DFT (PBE) predicts that a two-dimensional crystal of Ga$_6$Te$_3$Se$_2$S has a ΔE$_f$ of -0.45 eV atom⁻¹.
revPBE predicts that orthorhombic TiNbSi$_4$ [F222, no. 22] (remark: doubtful: it includes the strain energy of another functional's geometry) has a ΔE$_f$ of -0.52 eV atom⁻¹.